Computed values

According to AMSET (r2SCAN's bands fitted to HSE06's, with spin-orbit coupling), Cu$_{2}$CdSiS$_{4}$ (#121) (temperature: 600, bands: hse06, carriers: holes, doping: 21) has a Seebeck coefficient with 10²¹ holes per cm³ at 600 K by AMSET of 163 μV/K, a peak power factor with holes at 600 K by AMSET of 72.0 μW/(cm K²), a peak power factor with holes at 600 K by AMSET along the best axis of 80.6 μW/(cm K²), a ratio of the best axis's peak power factor with holes at 600 K by AMSET to the worst axis's at that doping of 1.5 and a peak figure of merit with holes at 600 K for an assumed lattice of 1.41.